Calculated properties

| Formula | System | Functional | Remark | Shortest Hf-N bond distance [angstrom] | Largest bond length d(Hf–N) [angstrom] | Closest Hf–O contact distance to the surface [angstrom] | Length of the longest bond from hafnium to surface oxygen [angstrom] | Height above the topmost non-hydrogen atom of the adsorbate-free surface [angstrom] |
|---|---|---|---|---|---|---|---|---|
| OH- and H-passivated Ge(100)-2×1 (one of each per dimer, OH lining one side of the row and H the other) | Hf atom (in C8H25HfN4; bonded to 4 N, and to 2 O of the surface) of reacted Hf(NMe2)4 (turned into C8H26HfN4O (with H2O from the slab, on Ge and O)), coverage 0.78 per nm² | r²SCAN+rVV10 | other products may be lower | 2.09 | 2.45 | 2.04 | 2.09 | 1.2 |